## Ga at the Σ7 (321)[-111] symmetric tilt grain boundary in fcc Al, one solute atom per 1.19 nm²
RPBE results
remark: the same calculation in r2SCAN missed its lab check
ΔE_seg for the most stable segregation site, bulk Al substitutional reference (negative = attractive): -0.19 eV